Relaxed structures from a DFT study of these cases:
- a Zn vacancy with added H near the interface of amorphous Al2O3 on ZnO(11-20)
- a Zn vacancy near the interface of amorphous Al2O3 on ZnO(11-20)

They can include metastable forms and reference structures, such as a clean host or a free molecule. Learned potentials proposed many of the starting structures, and made any amorphous part.

A periodic cell (Al50HO139Zn63, charge +2, net moment 1 μB), relaxed in r2SCAN:
253
Lattice="11.2082 0 0 0 10.4233 0 0 0 24.4161" pbc="T T T"
Zn 7.519 2.69 0.244
O 3.929 7.153 0.518
O 9.631 1.726 0.588
Zn 3.807 5.152 0.618
O 7.543 10.041 0.61
Zn 9.532 10.193 0.586
O 7.53 4.596 0.704
Zn 1.841 2.611 0.784
O 1.848 4.617 0.76
O 9.45 7.273 0.844
Zn 1.982 7.913 0.766
Zn 7.618 7.928 0.83
O 1.984 9.812 0.801
Zn 3.729 0.072 0.924
O 3.762 2.076 0.855
Zn 9.283 5.242 0.932
O 6.69 2.082 2.2
Zn 10.314 2.523 2.239
Zn 6.614 5.203 2.245
Zn 4.805 7.798 2.246
Zn 6.707 0.133 2.304
O 4.705 4.653 2.294
O 4.858 9.788 2.335
O 10.359 9.767 2.345
Zn 1.003 10.405 2.329
O 1.006 1.965 2.383
Zn 4.856 2.689 2.395
O 10.384 4.517 2.369
O 1.106 7.18 2.425
O 6.658 7.199 2.364
Zn 10.46 7.811 2.426
Zn 1.008 5.228 2.461
Zn 7.585 2.634 3.842
O 9.438 1.965 3.917
O 7.554 4.602 3.924
Zn 3.838 5.251 3.937
O 3.887 7.228 3.918
O 7.564 9.796 3.926
Zn 3.878 10.411 3.904
Zn 9.428 10.416 3.93
O 3.878 1.969 3.963
Zn 1.997 2.578 3.954
O 2.001 4.554 3.999
Zn 9.429 5.17 3.976
O 9.455 7.149 3.991
Zn 7.597 7.811 3.962
Zn 2.019 7.851 4.005
O 2.003 9.821 3.983
O 6.673 1.978 5.516
Zn 4.832 2.65 5.533
Zn 10.388 2.576 5.517
Zn 6.67 5.214 5.539
Zn 4.82 7.801 5.544
Zn 0.973 10.402 5.538
Zn 6.682 0.008 5.553
O 1.055 1.949 5.576
O 4.789 4.613 5.553
O 10.402 4.55 5.582
Zn 1.048 5.196 5.588
O 1.069 7.172 5.601
O 6.676 7.191 5.607
Zn 10.397 7.773 5.585
O 4.812 9.785 5.572
O 10.344 9.754 5.566
Zn 3.644 0.117 6.848
O 9.466 1.917 7.15
Zn 7.62 2.579 7.116
O 7.614 4.548 7.145
O 3.889 1.975 7.175
Zn 1.988 2.616 7.156
O 2.015 4.572 7.197
Zn 3.868 5.205 7.173
Zn 9.485 5.166 7.204
O 9.47 7.144 7.214
O 3.906 7.223 7.214
Zn 2.002 7.768 7.211
Zn 7.615 7.779 7.211
O 1.965 9.749 7.153
O 7.54 9.762 7.216
Zn 9.454 10.367 7.199
Zn 10.431 2.517 8.739
O 1.091 1.914 8.761
O 6.719 1.911 8.79
Zn 4.864 2.579 8.766
O 10.405 4.486 8.813
O 4.847 4.592 8.765
Zn 1.061 5.133 8.826
Zn 6.72 5.157 8.759
O 1.094 7.095 8.813
Zn 10.463 7.764 8.788
O 10.391 9.732 8.802
Zn 1.079 10.356 8.813
O 6.723 7.158 8.892
Zn 4.812 7.502 8.879
Zn 6.911 10.414 8.914
O 5.119 9.492 9.79
Zn 2.083 2.516 10.301
Zn 7.73 2.546 10.347
O 7.659 4.507 10.343
O 1.88 9.616 10.345
O 9.552 1.822 10.383
O 3.974 2.368 10.448
O 3.863 6.913 10.445
O 9.589 7.068 10.422
Zn 2.09 7.746 10.381
O 1.925 4.523 10.461
Zn 3.857 4.893 10.462
Zn 9.554 5.081 10.48
Zn 7.744 7.719 10.466
O 7.781 9.687 10.464
Zn 9.657 10.249 10.551
O 5.134 9.445 11.123
Zn 10.556 2.385 11.926
O 1.25 1.768 11.979
Zn 5.027 2.598 11.964
Zn 6.831 5.108 12.029
Zn 4.861 7.495 11.986
Zn 1.238 10.187 12.021
O 6.823 1.83 12.055
O 10.527 4.343 12.085
Zn 10.495 7.633 12.067
Zn 6.816 10.261 12.118
O 4.933 4.604 12.203
Zn 1.129 5.192 12.163
O 6.756 7.108 12.236
O 10.523 9.609 12.24
O 1.245 7.21 12.256
O 8.03 4.139 13.147
O 9.246 6.521 13.192
O 2.797 9.499 13.166
O 2.475 4.217 13.263
O 8.036 9.311 13.276
O 9.357 1.534 13.416
Al 2.007 2.542 13.358
Al 7.811 2.456 13.447
O 3.794 6.832 13.469
Al 2.347 7.837 13.534
O 3.678 1.802 13.617
Al 7.888 7.578 13.575
Al 9.69 4.836 13.657
Al 3.955 5.064 13.723
Al 9.645 9.958 13.909
H 4.141 2.481 14.215
Al 3.775 0.041 14.251
O 5.473 10.112 14.257
O 0.652 2.867 14.373
O 0.252 5.524 14.361
O 11.19 0.29 14.62
O 6.824 1.963 14.807
O 4.805 3.931 14.834
O 10.015 8.356 14.806
Al 10.442 1.961 14.851
O 9.552 3.683 15.07
Al 0.006 7.07 15.137
O 1.44 8.148 15.072
Al 6.822 0.205 15.301
O 7.572 7.353 15.328
Al 1.289 4.301 15.386
O 8.6 10.378 15.526
O 2.846 5.484 15.6
O 2.654 0.253 15.672
Al 1.03 9.841 15.722
Al 6.176 3.158 15.964
O 2.426 2.982 16.11
O 6.779 4.851 16.226
O 4.992 7.698 16.302
Al 9.044 7.845 16.255
Al 3.777 4.069 16.369
Al 6.368 6.566 16.407
O 10.175 1.819 16.608
O 10.349 6.693 16.623
Al 9.941 3.567 16.806
O 0.308 4.395 16.881
O 6.308 0.035 16.981
Al 3.177 1.516 17.007
O 4.702 2.578 16.954
Al 3.478 6.708 16.961
Al 9.483 0.2 17.105
O 11.157 9.745 17.205
O 7.303 2.741 17.335
O 4.508 5.316 17.502
O 1.766 6.755 17.688
O 8.761 8.796 17.686
Al 5.038 9.102 17.657
O 3.927 0.031 17.905
Al 7.394 4.583 17.911
Al 0.179 5.902 17.993
O 7.207 6.585 17.989
O 9.163 4.447 18.148
Al 7.002 1.236 18.194
O 3.9 7.85 18.398
O 2.121 1.528 18.51
O 8.657 0.734 18.605
O 2.787 4.09 18.917
Al 7.622 8.089 18.87
Al 11.117 9.013 18.866
Al 1.308 3.02 19.148
Al 4.494 4.494 19.103
O 10.703 7.288 19.121
Al 2.375 7.597 19.135
O 6.175 9.116 19.125
O 6.249 4.161 19.23
Al 2.829 0.085 19.273
O 10.842 2.376 19.347
O 1.646 9.183 19.308
O 0.384 4.731 19.403
Al 9.955 3.944 19.746
O 6.275 1.464 19.888
Al 9.671 1.252 20.093
O 10.386 9.942 20.174
O 8.634 2.769 20.306
Al 6.963 3.121 20.52
O 2.181 6.607 20.488
O 8.166 7.723 20.491
Al 5.744 10.25 20.457
Al 2.315 4.776 20.716
Al 9.806 6.949 20.65
O 3.941 10.267 20.687
O 4.181 4.717 20.832
O 1.73 3.024 20.914
O 9.477 5.223 20.909
O 6.874 4.369 21.804
O 11.038 7.65 21.761
O 6.658 9.642 21.84
O 1.384 0.129 22.011
O 10.133 1.151 21.965
Al 10.872 9.896 21.951
Al 5.291 5.069 22.139
O 5.461 6.83 22.144
Al 1.602 7.089 22.145
Al 7.106 7.774 22.12
Al 1.631 1.931 22.232
O 1.817 5.269 22.39
Al 3.139 10.089 22.362
Al 8.649 4.928 22.506
O 2.934 8.252 22.541
O 3.292 1.551 22.735
O 8.483 6.781 22.777
O 8.778 3.285 23.103
Al 10.102 2.24 23.372
Al 4.58 7.903 23.411
O 10.146 9.213 23.443
O 0.659 2.709 23.524
O 4.625 4.156 23.526
O 6.117 1.558 23.633
O 10.289 5.311 23.602
Al 10.207 7.358 23.561
O 4.517 9.79 23.587
Al 6.359 10.148 23.613
Al 4.546 2.38 23.682
Al 0.828 5.104 23.795
O 6.391 8.232 23.808
O 0.856 6.993 23.918

A periodic cell (Al50HO139Zn63, charge +1, net moment 2 μB), relaxed in r2SCAN:
253
Lattice="11.2082 0 0 0 10.4233 0 0 0 24.4161" pbc="T T T"
Zn 7.535 2.665 0.269
O 3.946 7.166 0.524
O 9.663 1.738 0.591
Zn 3.831 5.165 0.616
O 7.563 10.056 0.603
Zn 9.556 10.202 0.586
O 3.787 2.085 0.85
Zn 1.868 2.619 0.788
O 1.872 4.622 0.762
O 7.564 4.561 0.79
O 9.471 7.274 0.846
Zn 1.992 7.916 0.766
Zn 7.64 7.94 0.824
O 2.001 9.813 0.833
Zn 3.747 0.078 0.93
Zn 9.313 5.246 0.926
O 6.716 2.089 2.201
Zn 6.721 0.134 2.305
Zn 10.34 2.535 2.252
O 4.724 4.665 2.299
Zn 6.622 5.231 2.287
Zn 4.816 7.822 2.261
O 10.375 9.783 2.349
O 1.03 1.978 2.386
Zn 4.875 2.697 2.399
O 10.404 4.533 2.376
O 1.123 7.195 2.434
O 6.676 7.218 2.364
Zn 10.477 7.826 2.432
O 4.868 9.811 2.353
Zn 1.024 10.414 2.36
Zn 1.033 5.243 2.462
O 9.462 1.984 3.923
Zn 7.604 2.644 3.855
O 7.576 4.618 3.933
O 3.906 7.235 3.922
O 7.596 9.815 3.916
Zn 3.898 0.004 3.969
Zn 9.464 0.008 3.956
O 3.899 1.989 3.951
Zn 2.021 2.594 3.97
O 2.014 4.574 4.005
Zn 9.453 5.19 3.993
Zn 3.858 5.258 3.959
O 9.476 7.17 3.998
Zn 7.613 7.831 3.974
Zn 2.039 7.861 4.025
O 2.021 9.829 3.99
Zn 6.69 0.014 5.548
O 6.696 1.991 5.503
Zn 10.416 2.591 5.536
O 1.076 1.973 5.579
Zn 4.832 2.631 5.562
O 4.805 4.61 5.564
O 10.416 4.57 5.589
Zn 1.07 5.206 5.614
Zn 6.676 5.228 5.557
O 1.088 7.186 5.618
O 6.689 7.203 5.6
Zn 4.825 7.824 5.571
Zn 10.421 7.803 5.6
O 4.824 9.802 5.596
O 10.401 9.784 5.576
Zn 1.055 10.422 5.589
Zn 7.639 2.593 7.122
O 7.628 4.569 7.146
Zn 3.838 0.023 7.155
O 9.495 1.942 7.157
O 3.903 1.981 7.166
Zn 2.027 2.6 7.182
O 2.024 4.573 7.208
Zn 3.88 5.217 7.198
Zn 9.502 5.177 7.229
O 3.903 7.208 7.211
O 9.495 7.158 7.214
Zn 2.017 7.796 7.242
Zn 7.631 7.795 7.221
O 2.006 9.774 7.188
O 7.604 9.774 7.17
Zn 9.48 10.391 7.212
O 6.726 1.941 8.745
O 1.101 1.941 8.786
Zn 10.436 2.533 8.781
Zn 4.86 2.6 8.785
O 10.435 4.51 8.826
O 4.827 4.596 8.801
Zn 6.696 5.187 8.761
Zn 10.465 7.76 8.816
O 10.402 9.736 8.825
O 4.814 9.789 8.823
Zn 1.067 10.395 8.811
Zn 6.759 10.409 8.816
Zn 1.1 5.129 8.863
O 1.117 7.109 8.856
O 6.693 7.174 8.853
Zn 4.814 7.736 8.865
H 4.345 10.194 9.578
O 7.646 4.518 10.321
O 9.516 1.814 10.378
O 4.002 1.995 10.366
Zn 2.164 2.495 10.355
Zn 7.675 2.546 10.35
O 9.529 7.08 10.404
Zn 2.1 7.758 10.448
O 1.844 9.638 10.355
O 7.641 9.669 10.385
O 2.036 4.519 10.459
Zn 3.916 5.114 10.481
Zn 9.524 5.088 10.488
O 3.963 7.134 10.506
Zn 7.656 7.689 10.488
Zn 9.536 10.244 10.543
Zn 10.545 2.371 11.931
O 1.215 1.796 11.982
O 6.797 1.834 12.015
Zn 4.85 2.384 12.044
Zn 6.78 5.072 12.024
O 10.51 4.34 12.06
O 4.902 4.49 12.104
Zn 10.454 7.599 12.063
Zn 1.148 10.219 12.058
Zn 6.795 10.25 12.056
Zn 1.137 5.099 12.171
O 1.188 7.124 12.207
O 6.725 7.07 12.247
Zn 4.855 7.792 12.168
O 10.444 9.583 12.207
O 5.001 9.715 12.475
O 8.016 4.119 13.127
O 9.215 6.505 13.19
O 2.539 9.393 13.182
O 2.459 4.191 13.333
O 7.987 9.307 13.291
O 9.326 1.522 13.404
O 3.625 1.644 13.393
Al 7.771 2.431 13.403
Al 2.076 2.456 13.44
O 3.729 6.763 13.425
Al 2.251 7.719 13.549
Al 9.669 4.817 13.644
Al 4.007 5.004 13.611
Al 7.852 7.562 13.588
Al 9.599 9.934 13.914
Al 3.796 10.401 13.943
O 0.629 2.842 14.349
O 0.214 5.51 14.352
O 11.147 0.252 14.595
O 5.355 9.985 14.668
O 6.803 1.942 14.783
Al 10.428 1.942 14.83
O 9.949 8.323 14.827
O 4.915 4.167 14.859
O 9.543 3.676 15.064
O 1.378 8.075 15.098
Al 11.148 7.037 15.152
Al 1.306 4.296 15.339
O 7.527 7.329 15.34
Al 6.839 0.227 15.371
O 8.604 10.39 15.538
O 2.634 0.248 15.564
O 2.766 5.503 15.688
Al 1.057 9.823 15.658
Al 6.181 3.186 15.919
O 2.465 2.978 15.992
O 6.885 4.834 16.239
Al 3.796 4.098 16.288
O 4.981 7.668 16.32
Al 8.99 7.798 16.28
Al 6.325 6.503 16.424
O 10.194 1.815 16.599
O 10.305 6.647 16.644
Al 3.2 1.491 16.848
Al 9.968 3.564 16.782
O 4.711 2.608 16.894
O 0.341 4.374 16.88
Al 3.456 6.698 16.968
O 6.368 0.027 17.055
Al 9.517 0.194 17.093
O 11.175 9.739 17.188
O 7.314 2.723 17.323
O 4.561 5.328 17.476
Al 5.044 9.082 17.621
O 1.752 6.786 17.724
O 8.767 8.788 17.7
O 3.937 0.018 17.824
Al 7.435 4.549 17.906
Al 0.196 5.894 17.983
O 7.222 6.574 17.995
Al 7.048 1.24 18.208
O 9.199 4.416 18.157
O 2.159 1.552 18.419
O 3.906 7.851 18.413
O 8.705 0.736 18.612
Al 11.136 9.024 18.848
O 2.801 4.122 18.892
Al 7.619 8.076 18.873
Al 1.347 3.018 19.096
Al 4.519 4.488 19.06
O 10.72 7.299 19.122
Al 2.383 7.626 19.146
O 6.165 9.083 19.139
Al 2.856 0.111 19.191
O 6.276 4.147 19.227
O 1.66 9.219 19.314
O 10.882 2.372 19.362
O 0.414 4.738 19.413
Al 9.992 3.937 19.743
O 6.311 1.456 19.901
Al 9.702 1.251 20.087
O 10.414 9.94 20.189
O 8.666 2.769 20.328
Al 5.75 10.241 20.438
Al 6.986 3.114 20.512
O 2.196 6.626 20.496
O 8.178 7.718 20.504
Al 9.829 6.953 20.63
Al 2.32 4.786 20.671
O 3.943 10.293 20.653
O 4.199 4.721 20.801
O 1.772 3.015 20.878
O 9.498 5.226 20.904
O 6.889 4.369 21.802
O 11.042 7.623 21.777
O 6.657 9.641 21.838
O 1.395 0.147 22.043
O 10.145 1.161 21.981
Al 10.89 9.913 21.96
Al 5.297 5.072 22.112
Al 1.618 7.082 22.145
Al 7.115 7.772 22.116
Al 1.656 1.953 22.215
O 5.47 6.833 22.151
Al 3.155 10.102 22.331
O 1.834 5.257 22.372
Al 8.654 4.932 22.478
O 2.945 8.262 22.541
O 3.314 1.568 22.728
O 8.471 6.764 22.803
O 8.784 3.306 23.133
Al 10.122 2.261 23.373
Al 4.588 7.914 23.41
O 10.168 9.21 23.447
O 0.679 2.754 23.509
O 4.648 4.168 23.52
O 6.137 1.565 23.639
O 10.309 5.31 23.605
Al 10.229 7.349 23.555
O 4.524 9.803 23.581
Al 6.369 10.152 23.605
Al 4.565 2.391 23.675
Al 0.852 5.074 23.779
O 6.4 8.242 23.813
O 0.883 6.979 23.922

A periodic cell (Al50HO139Zn63, charge +1, net moment 2 μB), relaxed in r2SCAN:
253
Lattice="11.2082 0 0 0 10.4233 0 0 0 24.4161" pbc="T T T"
Zn 7.528 2.693 0.262
O 3.943 7.167 0.526
O 9.667 1.737 0.591
Zn 3.829 5.165 0.621
O 7.558 10.056 0.605
Zn 9.551 10.203 0.589
O 7.549 4.597 0.738
O 3.782 2.084 0.849
Zn 1.863 2.62 0.785
O 1.867 4.622 0.76
O 9.469 7.282 0.85
Zn 1.989 7.914 0.771
Zn 7.634 7.941 0.826
O 1.995 9.813 0.821
Zn 3.741 0.075 0.932
Zn 9.305 5.256 0.938
O 6.718 2.093 2.193
Zn 6.718 0.137 2.306
Zn 10.336 2.535 2.252
O 4.724 4.663 2.302
Zn 6.63 5.219 2.275
Zn 4.816 7.817 2.269
O 1.028 1.976 2.383
Zn 4.875 2.695 2.396
O 10.4 4.532 2.38
O 1.121 7.191 2.437
O 6.677 7.212 2.365
Zn 10.476 7.825 2.438
O 4.866 9.806 2.35
O 10.371 9.78 2.35
Zn 1.02 10.413 2.351
Zn 1.031 5.238 2.466
O 3.898 1.982 3.947
O 9.459 1.978 3.924
Zn 7.601 2.64 3.857
O 7.573 4.613 3.937
O 3.91 7.225 3.931
O 7.593 9.809 3.915
Zn 9.461 0.002 3.958
Zn 2.022 2.59 3.964
O 2.018 4.569 4.007
Zn 3.867 5.248 3.971
Zn 9.45 5.187 3.998
O 9.475 7.168 4.005
Zn 7.61 7.823 3.979
Zn 2.042 7.851 4.029
O 2.018 9.819 3.976
Zn 3.895 10.419 3.971
O 6.697 1.974 5.508
Zn 10.42 2.587 5.529
O 1.077 1.964 5.573
Zn 4.83 2.606 5.561
O 4.806 4.589 5.58
O 10.419 4.564 5.595
Zn 1.076 5.198 5.62
Zn 6.675 5.218 5.562
O 1.091 7.178 5.625
O 6.688 7.195 5.606
Zn 4.822 7.821 5.59
Zn 10.425 7.796 5.606
O 4.817 9.796 5.583
O 10.41 9.778 5.571
Zn 1.071 10.412 5.582
Zn 6.684 10.415 5.557
Zn 7.648 2.577 7.12
O 9.507 1.936 7.158
O 3.899 1.956 7.17
Zn 2.035 2.585 7.168
O 2.032 4.558 7.216
O 7.625 4.555 7.158
Zn 3.891 5.208 7.217
Zn 9.498 5.169 7.231
O 9.495 7.149 7.22
O 3.913 7.18 7.226
Zn 2.039 7.788 7.242
Zn 7.628 7.79 7.231
O 2.02 9.767 7.173
O 7.63 9.767 7.163
Zn 3.898 10.385 7.245
Zn 9.491 10.383 7.207
Zn 4.907 2.578 8.716
O 1.116 1.932 8.787
O 6.745 1.927 8.758
Zn 10.445 2.528 8.773
O 4.82 4.537 8.835
O 10.447 4.505 8.833
Zn 6.684 5.183 8.762
Zn 10.476 7.756 8.814
O 10.416 9.733 8.82
O 4.862 9.797 8.793
Zn 1.089 10.368 8.792
Zn 6.69 10.364 8.805
Zn 1.107 5.141 8.856
O 1.128 7.114 8.866
O 6.689 7.152 8.858
Zn 4.829 7.88 8.865
H 3.984 0.94 10.315
Zn 7.699 2.542 10.343
O 7.647 4.514 10.325
O 9.539 1.819 10.386
O 3.991 1.914 10.394
Zn 2.058 2.537 10.373
O 9.534 7.08 10.404
Zn 2.117 7.814 10.438
O 1.832 9.688 10.384
O 7.664 9.673 10.377
O 2.06 4.51 10.461
Zn 9.524 5.091 10.481
Zn 3.92 5.177 10.47
O 3.968 7.155 10.49
Zn 7.66 7.696 10.47
Zn 9.549 10.245 10.529
Zn 10.546 2.383 11.948
O 1.226 1.811 12.013
O 6.796 1.846 12.016
Zn 6.789 5.091 12.015
Zn 6.804 10.245 12.031
O 10.513 4.352 12.065
O 4.895 4.478 12.095
Zn 10.455 7.602 12.06
Zn 4.852 7.824 12.143
Zn 1.128 10.227 12.087
Zn 4.906 2.446 12.17
Zn 1.138 5.113 12.172
O 1.192 7.131 12.203
O 6.717 7.079 12.245
O 10.433 9.585 12.216
O 5.003 9.744 12.468
O 8.012 4.13 13.13
O 9.211 6.517 13.195
O 2.544 9.398 13.185
O 2.459 4.199 13.332
O 7.974 9.319 13.306
O 9.326 1.532 13.405
O 3.63 1.65 13.389
Al 7.778 2.442 13.407
O 3.735 6.776 13.41
Al 2.08 2.467 13.487
Al 2.252 7.725 13.545
Al 9.666 4.829 13.65
Al 4.001 5.022 13.611
Al 7.843 7.57 13.588
Al 9.593 9.937 13.92
Al 3.796 10.402 13.947
O 0.611 2.862 14.353
O 0.21 5.522 14.356
O 11.148 0.261 14.592
O 5.353 9.991 14.668
O 6.793 1.949 14.775
Al 10.42 1.948 14.837
O 4.916 4.172 14.845
O 9.944 8.333 14.84
O 9.533 3.685 15.072
O 1.377 8.083 15.096
Al 11.146 7.049 15.158
Al 1.297 4.312 15.342
O 7.521 7.332 15.34
Al 6.84 0.231 15.366
O 8.606 10.412 15.538
O 2.629 0.261 15.554
O 2.767 5.512 15.682
Al 1.053 9.829 15.659
Al 6.182 3.19 15.921
O 2.472 2.98 15.95
O 6.879 4.838 16.241
Al 3.796 4.106 16.279
O 4.977 7.675 16.317
Al 8.983 7.791 16.287
Al 6.319 6.508 16.425
O 10.198 1.821 16.606
O 10.303 6.646 16.647
Al 3.199 1.497 16.843
Al 9.969 3.569 16.789
O 4.706 2.616 16.886
O 0.346 4.376 16.886
Al 3.454 6.707 16.97
O 6.366 0.035 17.05
Al 9.516 0.197 17.096
O 11.175 9.743 17.188
O 7.313 2.725 17.32
O 4.56 5.334 17.471
Al 5.043 9.09 17.619
O 1.751 6.792 17.725
O 8.765 8.796 17.696
O 3.931 0.024 17.816
Al 7.435 4.552 17.907
Al 0.194 5.9 17.991
O 7.224 6.583 17.99
Al 7.048 1.244 18.209
O 9.198 4.422 18.161
O 2.156 1.561 18.407
O 3.906 7.857 18.413
O 8.703 0.74 18.613
Al 11.133 9.025 18.849
O 2.799 4.126 18.882
Al 7.617 8.085 18.873
Al 1.344 3.023 19.096
Al 4.516 4.495 19.058
O 10.714 7.301 19.126
Al 2.383 7.633 19.148
O 6.163 9.093 19.136
Al 2.852 0.119 19.187
O 6.273 4.152 19.225
O 1.659 9.225 19.309
O 10.88 2.377 19.364
O 0.413 4.742 19.418
Al 9.988 3.942 19.752
O 6.307 1.463 19.899
Al 9.7 1.254 20.09
O 10.411 9.943 20.186
O 8.662 2.772 20.326
Al 5.747 10.248 20.44
Al 6.983 3.121 20.516
O 2.193 6.631 20.495
O 8.172 7.723 20.501
Al 9.821 6.956 20.64
O 3.939 10.298 20.648
Al 2.316 4.791 20.671
O 4.195 4.728 20.798
O 1.777 3.016 20.873
O 9.494 5.227 20.913
O 6.884 4.374 21.803
O 11.042 7.636 21.775
O 6.654 9.646 21.837
O 1.392 0.148 22.036
O 10.144 1.161 21.977
Al 10.889 9.91 21.958
Al 5.292 5.075 22.114
Al 1.614 7.086 22.147
Al 7.112 7.778 22.117
Al 1.653 1.954 22.212
O 5.467 6.836 22.151
Al 3.152 10.104 22.331
O 1.823 5.26 22.369
Al 8.652 4.936 22.498
O 2.943 8.264 22.539
O 3.31 1.568 22.725
O 8.478 6.778 22.796
O 8.777 3.296 23.126
Al 10.119 2.257 23.374
Al 4.585 7.916 23.413
O 10.165 9.215 23.449
O 0.676 2.754 23.504
O 4.637 4.169 23.517
O 6.132 1.57 23.637
O 10.3 5.312 23.608
Al 10.225 7.356 23.559
O 4.522 9.805 23.58
Al 6.365 10.158 23.607
Al 4.56 2.392 23.674
Al 0.844 5.078 23.78
O 6.398 8.246 23.812
O 0.878 6.982 23.921
